DFT results

Task: estimate the PBEsol result for Ca2Ge3 [No. 12].
Answer: lowest optical phonon at the zone centre (negative if imaginary) -74.64 cm⁻¹

Q: What does BEEF-vdW give for Cd3Zn2S4Se [No. 160] ([11-20] axis strained uniaxially by -1.5%)?
A: The energy relative to the unstrained cell is 1.082 meV/atom and the uniaxial stress, positive in tension is -0.812 GPa.

Q: What does PBEsol give for Y2SnN [No. 166] (remark: without LO-TO splitting)?
A: The highest zone-center phonon is 406 cm⁻¹.

Q: What does PBEsol give for BaAu2P2 [No. 11]?
A: The formation energy is -0.6 eV per atom.